DFT-PBEsol predicts that 4H-carborundum [#186] (starting from P63mc structure 1) has an energy difference ΔE with respect to the P3m1 phase of -0.33 meV/atom.